DFT results

[r2SCAN and HSE06] SrCoN3 (C2/m): static dielectric constant = 10.2
[r²SCAN] magnesium scandium tantalum oxide (Mg2ScTaO6) (R3), 300 K: median free path (heat carriers) = 71 nm, median speed (heat carriers) = 3.8 km/s, median lifetime (heat carriers) = 13 ps